First-principles data

DFT (r2SCAN) predicts that orthorhombic ScSnGe2 (scandium tin germanide) (space group Cmcm) has a mean interatomic distance between tin and its 12 nearest neighbouring atoms of 3.127 angstrom.
DFT (PBEsol) predicts that orthorhombic intermetallic Fe10GaSn5 (space group Immm) has a mean interatomic distance between tin and its 12 nearest neighbouring atoms of 2.772 angstrom.
DFT (r2SCAN) predicts that ScSn2Ge (space group Cmcm) has a mean interatomic distance between tin and its 12 nearest neighbouring atoms of 3.309 angstrom.